* a-In–Ga–Zn–O with cation ratio In:Ga:Zn = 1:4:1, Ga atom (with a share of the trapped electrons; neighbours O at 1.87, 1.89 and 2.08 Å; nearest metal Ga at 2.52 Å; 1.71 Å from the defect) at an O vacancy (charge 0; the missing O was bonded to 3 Ga; nearest metals Ga at 1.6 Å, Ga at 1.7 Å, Ga at 2.4 Å, Ga at 2.8 Å and Ga at 3.2 Å): HSE06 on r²SCAN geometries (remark: such values missed their lab check; a learned potential made the glass) ⁷¹Ga quadrupole coupling C_Q (eQV_zz/h) 33.2 MHz, EFG asymmetry parameter η 0.74
* a-In–Ga–Zn–O with cation ratio In:Ga:Zn = 1:2:1, Ga atom (bonded to 4 O; 2.87 Å from the defect) at an O vacancy holding one H (charge +1; as H on metal; the missing O was bonded to 1 In, 2 Ga and 1 Zn; nearest metals Zn at 1.9 Å, In at 2.0 Å, Ga at 2.4 Å, Ga at 2.9 Å and Ga at 3.2 Å): LAK on r²SCAN geometries (remark: such values missed their lab check; a learned potential made the glass; includes a lasting rearrangement of the glass) ⁷¹Ga quadrupole coupling C_Q (eQV_zz/h) 17.9 MHz
* amorphous In-Ga oxide (In:Ga = 1:1), Ga atom (bonded to 5 O; 2.86 Å from the defect) at interstitial H (charge -1; as H on metal; nearest metals In at 1.8 Å, Ga at 2.3 Å, Ga at 2.9 Å, In at 3.0 Å and Ga at 3.2 Å): r2SCAN (remark: such values missed their lab check; a learned potential made the glass; usually not the lowest form at this charge) ⁷¹Ga quadrupole coupling C_Q (eQV_zz/h) 11.4 MHz, EFG asymmetry parameter η 0.52
* amorphous oxide of Ga and Zn in the atomic ratio 5:1, Ga atom (with a share of the trapped electrons; neighbours O at 1.83, 1.93 and 1.94 Å; nearest metal Ga at 2.58 Å; 1.51 Å from the defect) at an O vacancy (charge 0; the missing O was bonded to 3 Ga; nearest metals Ga at 1.4 Å, Ga at 1.5 Å, Ga at 2.1 Å, Ga at 3.2 Å and Ga at 3.3 Å): r2SCAN (remark: such values missed their lab check; a learned potential made the glass) ⁷¹Ga quadrupole coupling C_Q (eQV_zz/h) -22.1 MHz, EFG asymmetry parameter η 0.49
* InGaZnO$_4$ quenched into the amorphous state at 3 K ps⁻¹, Ga atom (bonded to 4 O; 4.00 Å from the defect) at an O vacancy (charge 0; the missing O was bonded to 2 In, 1 Ga and 1 Zn; nearest metals Ga at 1.5 Å, Zn at 1.8 Å, In at 2.0 Å, In at 2.5 Å and Zn at 3.3 Å): r2SCAN (remark: such values missed their lab check; a learned potential made the glass) ⁷¹Ga quadrupole coupling C_Q (eQV_zz/h) 12.6 MHz, EFG asymmetry parameter η 0.71
* a-In–Ga–Zn–O with cation ratio In:Ga:Zn = 5:1:6, Ga atom (neighbours O at 1.83, 1.86 and 1.88 Å; H at 1.57 Å; nearest metal In at 3.05 Å; 1.57 Å from the defect) at an O vacancy holding one H (charge -1; as H on metal; the missing O was bonded to 1 In, 1 Ga and 1 Zn; nearest metals In at 1.7 Å, In at 2.0 Å, In at 2.3 Å, Zn at 2.3 Å and Zn at 3.7 Å): r2SCAN (remark: such values missed their lab check; a learned potential made the glass; the structure isn't a minimum in HSE06; metals trap two of the electrons, and in HSE06 such forms are almost never as stable as charge +1) ⁷¹Ga quadrupole coupling C_Q (eQV_zz/h) -17.6 MHz, EFG asymmetry parameter η 0.53
* a-In–Ga–Zn–O with cation ratio In:Ga:Zn = 2:1:1, Ga atom (bonded to 4 O at 1.85 to 2.00 Å), defect-free, quenched sample 6: HSE06 on r²SCAN geometries (remark: such values missed their lab check; a learned potential made the glass) ⁷¹Ga quadrupole coupling C_Q (eQV_zz/h) 22.3 MHz
* amorphous oxide of Ga and Zn in the atomic ratio 1:1, Ga atom (bonded to 4 O; 3.78 Å from the defect) at an O vacancy (charge +2; the missing O was bonded to 2 Ga and 1 Zn; nearest metals Zn at 2.7 Å, Ga at 2.7 Å, Ga at 3.1 Å, Zn at 3.7 Å and Ga at 3.8 Å): LAK on r²SCAN geometries (remark: such values missed their lab check; a learned potential made the glass) ⁷¹Ga quadrupole coupling C_Q (eQV_zz/h) -13.3 MHz
* amorphous Ga$_2$O$_3$, Ga atom (bonded to 5 O; 3.38 Å from the defect) at an O vacancy holding two H (charge 0; as two H on metals; the missing O was bonded to 3 Ga; nearest metals Ga at 1.8 Å, Ga at 1.8 Å, Ga at 2.5 Å, Ga at 3.1 Å and Ga at 3.5 Å): LAK on r²SCAN geometries (remark: such values missed their lab check; a learned potential made the glass) ⁷¹Ga quadrupole coupling C_Q (eQV_zz/h) -15.6 MHz
* a-In–Ga–Zn–O with cation ratio In:Ga:Zn = 2:2:1, Ga atom (bonded to 5 O at 1.87 to 2.09 Å), defect-free, quenched sample 7: LAK on r²SCAN geometries (remark: such values missed their lab check; a learned potential made the glass) ⁷¹Ga quadrupole coupling C_Q (eQV_zz/h) -21.5 MHz
* a-In–Ga–Zn–O with cation ratio In:Ga:Zn = 1:3:2, Ga atom (bonded to 6 O at 1.99 to 2.20 Å), defect-free, quenched sample 5: r²SCAN with semicore states (remark: such values missed their lab check; a learned potential made the glass) ⁷¹Ga quadrupole coupling C_Q (eQV_zz/h) 10.7 MHz
* amorphous oxide of In and Ga in the atomic ratio 2:1, Ga atom (bonded to 5 O; 3.84 Å from the defect) at an O vacancy (charge 0; the missing O was bonded to 4 In; nearest metals In at 1.9 Å, In at 2.1 Å, In at 2.2 Å, In at 2.6 Å and In at 3.6 Å): LAK on r²SCAN geometries (remark: such values missed their lab check; a learned potential made the glass; it may ionize in a larger cell; the sign means little, as η is near 1) ⁷¹Ga quadrupole coupling C_Q (eQV_zz/h) -7.7 MHz
* a-In–Ga–Zn–O with cation ratio In:Ga:Zn = 1:1:4, Ga atom (bonded to 4 O; 3.97 Å from the defect) at an O vacancy (charge 0; the missing O was bonded to 1 In, 1 Ga and 1 Zn; nearest metals Ga at 1.4 Å, Zn at 1.5 Å, In at 2.8 Å, Ga at 3.3 Å and Zn at 3.5 Å): r2SCAN (remark: such values missed their lab check; a learned potential made the glass) ⁷¹Ga quadrupole coupling C_Q (eQV_zz/h) 13.0 MHz, EFG asymmetry parameter η 0.78
* a-In–Ga–Zn–O with cation ratio In:Ga:Zn = 1:3:6, Ga atom (neighbours O at 1.85, 1.91 and 1.91 Å; H at 1.60 Å; nearest metal Zn at 2.84 Å; 1.6 Å from the defect) at an O vacancy holding one H (charge +1; as H on metal; the missing O was bonded to 1 Ga and 3 Zn; nearest metals Ga at 1.7 Å, Zn at 2.1 Å, Zn at 2.4 Å, Zn at 2.8 Å and Zn at 3.3 Å): r2SCAN (remark: such values missed their lab check; a learned potential made the glass) ⁷¹Ga quadrupole coupling C_Q (eQV_zz/h) -11.3 MHz, EFG asymmetry parameter η 0.36
* amorphous oxide of In and Ga in the atomic ratio 1:5, Ga atom (bonded to 5 O; to 6 O without the defect; 2.33 Å from the defect) at an O vacancy holding one H (charge +1; as H on metal; the missing O was bonded to 1 In and 2 Ga; nearest metals Ga at 1.8 Å, In at 2.2 Å, Ga at 2.3 Å, Ga at 3.4 Å and Ga at 3.7 Å): HSE06 on r²SCAN geometries (remark: such values missed their lab check; a learned potential made the glass) ⁷¹Ga quadrupole coupling C_Q (eQV_zz/h) 24.1 MHz
* a-In–Ga–Zn–O with cation ratio In:Ga:Zn = 1:1:2, Ga atom (bonded to 4 O; 3.84 Å from the defect) at an O vacancy (charge +2; the missing O was bonded to 2 In and 2 Zn; nearest metals Zn at 1.7 Å, In at 2.6 Å, Ga at 3.0 Å, Zn at 3.1 Å and Zn at 3.2 Å): LAK on r²SCAN geometries (remark: such values missed their lab check; a learned potential made the glass; includes a lasting rearrangement of the glass) ⁷¹Ga quadrupole coupling C_Q (eQV_zz/h) -23.5 MHz
* amorphous In-Ga-Zn oxide (In:Ga:Zn = 2:3:1), Ga atom (bonded to 4 O; 3.76 Å from the defect) at interstitial H (charge -1; as a hydroxyl; nearest metals Ga at 2.5 Å, In at 2.5 Å, Ga at 2.6 Å, Ga at 3.0 Å and Ga at 3.0 Å): HSE06 on r²SCAN geometries (remark: such values missed their lab check; a learned potential made the glass; it may ionize in a larger cell; metals trap two of the electrons, and in HSE06 such forms are almost never as stable as charge +1) ⁷¹Ga quadrupole coupling C_Q (eQV_zz/h) 11.4 MHz
* amorphous oxide of Ga and Zn in the atomic ratio 2:1, Ga atom (bonded to 4 O; 3.53 Å from the defect) at an O vacancy holding two H (charge +2; as one H on metal and a hydroxyl; the missing O was bonded to 3 Ga; nearest metals Ga at 1.6 Å, Ga at 2.0 Å, Ga at 2.3 Å, Zn at 3.1 Å and Ga at 3.2 Å): HSE06 on r²SCAN geometries (remark: such values missed their lab check; a learned potential made the glass) ⁷¹Ga quadrupole coupling C_Q (eQV_zz/h) 23.5 MHz
* amorphous In-Ga-Zn oxide (In:Ga:Zn = 10:1:1), Ga atom (bonded to 4 O; 3.49 Å from the defect) at an O vacancy holding two H (charge +2; as one H on metal and a hydroxyl; the missing O was bonded to 2 In, 1 Ga and 1 Zn; nearest metals In at 2.1 Å, Zn at 2.2 Å, In at 2.2 Å, Ga at 2.4 Å and Ga at 3.7 Å): r2SCAN (remark: such values missed their lab check; a learned potential made the glass) ⁷¹Ga quadrupole coupling C_Q (eQV_zz/h) -13.4 MHz, EFG asymmetry parameter η 0.86
* amorphous oxide of In and Ga in the atomic ratio 3:1, Ga atom (bonded to 4 O at 1.83 to 1.88 Å), defect-free, quenched sample 4: LAK on r²SCAN geometries (remark: such values missed their lab check; a learned potential made the glass) ⁷¹Ga quadrupole coupling C_Q (eQV_zz/h) 14.2 MHz
* a-In–Ga–Zn–O with cation ratio In:Ga:Zn = 3:1:1, Ga atom (bonded to 4 O; 3.59 Å from the defect) at an O vacancy (charge 0; the missing O was bonded to 3 In; nearest metals In at 1.7 Å, In at 1.8 Å, In at 2.2 Å, In at 3.2 Å and Ga at 3.6 Å): r2SCAN (remark: such values missed their lab check; a learned potential made the glass) ⁷¹Ga quadrupole coupling C_Q (eQV_zz/h) -17.8 MHz, EFG asymmetry parameter η 0.44
* amorphous Ga-Zn oxide (Ga:Zn = 1:5), Ga atom (bonded to 4 O; to 5 O without the defect; 2.37 Å from the defect) at an O vacancy holding one H (charge +1; as H on metal; the missing O was bonded to 1 Ga and 3 Zn; nearest metals Zn at 1.5 Å, Zn at 2.1 Å, Zn at 2.1 Å, Ga at 2.4 Å and Zn at 3.4 Å): r2SCAN (remark: such values missed their lab check; a learned potential made the glass) ⁷¹Ga quadrupole coupling C_Q (eQV_zz/h) -10.1 MHz, EFG asymmetry parameter η 0.85
* amorphous oxide of In and Ga in the atomic ratio 1:2, Ga atom (bonded to 4 O at 1.82 to 1.87 Å) (the higher in coupling of 2 such), defect-free, quenched sample 2: HSE06 on r²SCAN geometries (remark: such values missed their lab check; a learned potential made the glass) ⁷¹Ga quadrupole coupling C_Q (eQV_zz/h) 13.2 MHz
* a-In–Ga–Zn–O with cation ratio In:Ga:Zn = 2:1:3, Ga atom (bonded to 4 O; 2.38 Å from the defect) at interstitial H (charge +1; as a hydroxyl; nearest metals Ga at 2.4 Å, In at 2.6 Å, In at 2.7 Å, In at 2.8 Å and In at 3.1 Å): LAK on r²SCAN geometries (remark: such values missed their lab check; a learned potential made the glass) ⁷¹Ga quadrupole coupling C_Q (eQV_zz/h) 12.3 MHz